Simulation summary

formula	space group	case	functional	remark	result
monoclinic Cu2In2Se3S	C2, no. 5	In-site vacancy	r2SCAN with HSE06 band edges	further charges may be stable	(0/1-) charge transition level above the VBM 0.14 eV; (0/1-) charge transition level below the CBM 0.74 eV; (1-/3-) charge transition level above the VBM 0.69 eV; (1-/3-) charge transition level below the CBM 0.19 eV
Th2Se5	Pbcn	As on Se's site, site 8d at 0.13 0.39 0.12	DD-RSH-CAM	-	(0/1-) charge transition level above the VBM 0.00 eV; (0/1-) charge transition level below the CBM 1.27 eV
tetragonal Rb2Cu2TiS4	P42/mcm, no. 132	Ba at the Rb position	r2SCAN with HSE06 band edges	further charges may be stable	(1+/0) charge transition level above the VBM 2.02 eV; (1+/0) charge transition level below the CBM 0.62 eV
YAlF6	Fm-3m	interstitial F	DFT-HSE06	-	(1+/0) charge transition level above the VBM 0.39 eV; (1+/0) charge transition level below the CBM 9.17 eV; (0/1-) charge transition level above the VBM 2.94 eV; (0/1-) charge transition level below the CBM 6.62 eV
monoclinic AcBi3S6	P21/m, no. 11	antisite Ac on the Bi sublattice, 2e site (0.81, 0.25, 0.52)	r2SCAN+rVV10 with HSE06 band edges	further charges may be stable	(2+/0) charge transition level above the VBM 0.03 eV; (2+/0) charge transition level below the CBM 2.01 eV
baddeleyite (ZrO2)	-	Ta at the Zr position	DFT-r2SCAN	-	(1+/0) charge transition level above the VBM 3.87 eV
m-HfO2	-	Sn-F pair (Sn_Hf–F_O)	PBE0	-	(1+/1-) charge transition level above the VBM 4.54 eV
trigonal AgGaP2Se6	P-31c, no. 163	Ga-site vacancy	DD-RSH-CAM	further charges may be stable	(1-/2-) charge transition level above the VBM 1.00 eV; (1-/2-) charge transition level below the CBM 0.64 eV; (2-/3-) charge transition level above the VBM 1.42 eV; (2-/3-) charge transition level below the CBM 0.23 eV